First-principles data

Q: What does DFT (r2SCAN) give for Cr2Mn3H5 in C2/m?
A: The ΔEf is 0.00 eV per atom.